formula	symmetry	theory	remark	result
CaLa$_2$Pt$_3$	P4/mmm	r²SCAN+SOC	-	average DOS within approximately ±0.4 eV of the Fermi level 0.480 states/eV per atom
LaPt2Si2	I4/mmm	r²SCAN+rVV10	-	average DOS within approximately ±0.2 eV of the Fermi level 0.542 states/eV per atom
InNi$_3$	I4/mmm	PET-OMat-S (machine-learned potential)	-	bulk modulus B$_0$ 156 GPa
CdCu$_6$In	P$\bar{6}$m2	r²SCAN-L	-	volume per atom 14 Å³/atom
AgAuSn$_4$	P2/m	PET-OMAD-S (machine-learned potential)	-	modulus of rigidity (Hill average) 7.94 GPa; Young's modulus (Voigt–Reuss–Hill average) 22.85 GPa; ν (Hill average) 0.438; polycrystalline longitudinal sound velocity 2.878 km s⁻¹; aggregate shear-wave velocity V$_S$ 0.955 km s⁻¹; elastic Debye temperature θ$_D$ 111.0 K
As$_3$In$_8$PSb$_4$	R3m	HSE	-	calculated band gap 0.0 eV
Cl$_5$In$_2$K$_3$	I4/mmm	r²SCAN	-	m$_e$* 0.40 m0
Rb$_4$SSe	P4/mmm	GGA-PBEsol	without LO-TO splitting	highest optical phonon frequency at Γ 157 1/cm
NaRhS2	P-3m1	r²SCAN	-	orientation-averaged phonon thermal conductivity at 300 K 12.85 W m⁻¹ K⁻¹; 300 K lattice thermal conductivity (LTC) transverse to the c axis 17.63 W m⁻¹ K⁻¹; c-axis lattice thermal conductivity at 300 K 3.271 W m⁻¹ K⁻¹; isotopically pure lattice thermal conductivity κ$_{pure}$ at 300 K, averaged over x, y and z 12.88 W m⁻¹ K⁻¹
CoCrMn$_2$Ta$_2$	C2/m	r²SCAN	without LO-TO splitting	highest optical phonon frequency at Γ 343 1/cm
Mo$_3$Nb	Immm	DFT-LDA	-	minimum optical phonon frequency ω$_{min}$ at the Γ point (imaginary modes negative) 179.3 1/cm
Br$_2$FTl$_3$	Immm	GGA-PBEsol	-	m$_e$* 0.29 m0